Calculated properties

W3Mo2N5 [Cm], +1% biaxial strain in the (001) plane, other dimensions held by r2SCAN → average nearest-neighbor distance 2.173 Å, minimum distance from N to its nearest neighbors 2.141 Å, d_max from N to its first coordination shell 2.280 Å
rhombohedral Cd3Al2Se6 [R3], on the lattice of Zn3Al2Se6 by HSE06 → average nearest-neighbor distance 2.414 Å, average of the 4 shortest interatomic distances from the Cd site 2.567 Å
magnetite (Fe3O4) [Fd-3m], +3% shear strain between [110] and [001] by r2SCAN (remark: doubtful: the cells may differ in a second way, such as a distortion that only some of them made, so their differences needn't come from the stated change) → average nearest-neighbor distance 1.923 Å, minimum distance from O to its nearest neighbors 1.873 Å, d_max from O to its first coordination shell 2.058 Å
orthorhombic InAlPSb [Pmmm], on the lattice of InGaPSb by PBEsol → average nearest-neighbor distance 2.920 Å, average of the 14 shortest interatomic distances from the Al site 3.220 Å